First-principles data

## Al6 Co1 Ir2 Nb1 Ti2 (Amm2, no. 38)
r2SCAN meta-GGA results
mean distance from Nb to its 12 nearest neighbours: 2.865 Å

## B4 Nb1 Zr1 (Pmma, no. 51), (2,2) superlattice
r2SCAN meta-GGA results
mean distance from Nb to its 12 nearest neighbours: 2.487 Å

## Nb1 Pt2 Ta1 (C2/m, no. 12)
r2SCAN meta-GGA results
mean distance from Nb to its 12 nearest neighbours: 2.842 Å
mean distance from Ta to its 12 nearest neighbours: 2.846 Å